DFT (r2SCAN) predicts that V3Cr2Fe in P4/mmm has an average Bader volume of V of 11.2 Å^3, an average Bader volume of Cr of 13.8 Å^3 and an average Bader volume of Fe of 14.8 Å^3. DFT (r2SCAN) predicts that Sc5ZrRu4 in P4/mmm has a magnetic moment at the Zr site of 0.41 μ_B. DFT (r2SCAN) predicts that Sc2ZrFe in Imm2 has a ΔHf of 0.04 eV/atom. DFT (r2SCAN) predicts that Mg14ZnAl in Amm2 has an optical dielectric constant (real part, 633 nm) of -34 and an imaginary part of the dielectric constant at a wavelength of 633 nm of 11. DFT (r2SCAN) predicts that WCo2Rh in Cmcm has an elastic constant C11 of 413 GPa, an elastic constant C12 of 207 GPa, an elastic constant C13 of 169 GPa, an elastic constant C22 of 460 GPa, an elastic constant C23 of 128 GPa and an elastic constant C33 of 490 GPa. DFT (r2SCAN) gives AgPb2NpO8 in C2/m a volume of 14.4 Å³ per atom. r2SCAN+U+rVV10 gives CsMnICl2 in R-3m an energy above the convex hull of 53 meV per atom, a mass per unit volume of 3.84 g/cc and a SOC-corrected formation energy of -1.682 eV/atom. DFT (r2SCAN) gives Ba2Pd8As in Amm2 an As NQCC (absolute value) of 22.4 MHz and a max. NQR freq. (As) of 12.7 MHz. DFT (r2SCAN) predicts that HfRuPt2 in P4/mmm has a volume of 15.6 Å³ per atom. DFT (r2SCAN) gives BiScV2O8 in P-3m1 an electron effective mass in the ab plane of 1.2 m0 and an effective electron mass in the c direction of 32 m0. r2SCAN+U gives PbUF6 in Fm-3m a number of electrons in occupied 5f states per U atom of 2.7, a U 5f-band center vs. VBM (occupied states) of -1.21 eV, a number of electrons in occupied 2p states per F atom of 5.5 and a F 2p-band center vs. VBM (occupied states) of -4.91 eV. r2SCAN+rVV10 shifted to the HSE06 gap predicts that Ag2Hg7P8I6 in C2/m has a theoretical onset–gap separation (E_onset − E_gap) of 0.27 eV, a direct optical absorption onset E_onset at 10 μm⁻¹ of 1.85 eV and an ideal solar conversion efficiency of a 0.5 micron thick PV cell without phonon-assisted absorption of 25.0 %.